Calculated properties

r2SCAN on r2SCAN+rVV10 geometries gives an O atom (bonded to H and C, and to Hf of the surface; donating an H bond to O) of intact adsorbed iPrOH on HfO2(001) (monoclinic, hydroxylated, bridging OH at 7.6 nm⁻²) (coverage 0.95 × 10¹⁴ cm⁻²) a Q_Bader of O (ground state) of -1.25 e, a Bader charge of O with the core hole (hole charge included) of -0.79 e and a gain in QTAIM electron population of the adsorbate due to the core hole (exaggerates the charge transfer) of 0.17.
r2SCAN on r2SCAN+rVV10 geometries predicts that a surface O atom (bonded to 4 La; 1.3 Å below the adsorbate-free surface's top heavy atom; one of 2 alike) beside reacted Si2Cl6 (split into Cl4Si2 (on La and O) and 2 × Cl (on La)) on bare hexagonal La2O3(0001) (coverage 0.83 per nm²) (remark: other products may be lower; a little less sure, as it converged slowly) has a Bader charge of O with the core hole (hole charge included) of -0.85 e.
r2SCAN predicts that Hf on Zr's site next to interstitial O in monoclinic ZrO2 in P21/c (charge -2) has a Bader charge on a single O atom at 3.6 Å from the defect centre of -1.36 e, a Bader charge on a single Zr atom at 3.7 Å from the defect centre of 2.65 e, a Bader charge on a single O atom at 3.7 Å from the defect centre of -1.28 e, a Bader charge on a single O atom at 4.2 Å from the defect centre of -1.36 e and a Bader charge on a single O atom at 5.4 Å from the defect centre of -1.36 e.
r2SCAN on r2SCAN+rVV10 geometries gives a surface O atom (bonded to 2 Al; 2.8 Å below the adsorbate-free surface's top heavy atom) beside reacted acetylacetone (enol) (split into C5H7O2 (on Al) and H (on O)) on bare amorphous Al2O3 (coverage 0.90 per nm²) (remark: one small patch, and a learned potential made the glass; other products may be lower) a Q_Bader of O (ground state) of -1.64 e and a Bader charge of O with the core hole (hole charge included) of -0.92 e.